First-principles data

formula  system  functional  remark  log10 of the reactive uptake coefficient at 300 °C, excluding site blocking by the layer
bond-breaking step Si2H6* → SiH3SiH2* + H* on chlorine-precovered rhodium (111), 4.0 Cl nm⁻²  1.01 nm² cell  harmonic transition-state theory on rev-vdW-DF2  this method missed its lab check on clean surfaces' barriers; any barrier to entering the layer is left out; the saddle is mainly another motion than the bond's breaking  0.0